{"compound": "Al3CuPt", "space_group": "P3m1", "system": "neutral platinum self-interstitial (Pt_i), 30-atom supercell, referenced to the pure elements", "method": "RPBE", "remark": "doubtful: it includes the strain energy of another functional's geometry", "formation energy E_f [eV]": -1.34}
{"compound": "ordered Hf0.5Zr0.5Se1.5Te0.5", "space_group": "P3m1", "system": "sulfur incorporated on the tellurium sublattice (S_Te), 1/4 substitution", "method": "PET-MAD-S 1.6 (machine-learned potential)", "remark": "doubtful: it includes the strain energy of another functional's geometry", "substitution energy [eV]": -1.26}
{"compound": "ordered MoSSe0.5Te0.5", "space_group": "Pm", "system": "atomically thin sheet, 1-layer-thick film", "method": "HSE06@PBE", "calculated VBM–CBM gap [eV]": 1.95}
{"compound": "wurtzite GaP (10-10)", "space_group": "P6_3mc", "system": "10.1 Å slab", "method": "WC", "conduction band minimum below the vacuum level [eV]": 3.88, "experiment": "GaP (cubic, F-43m): electron affinity 4 eV"}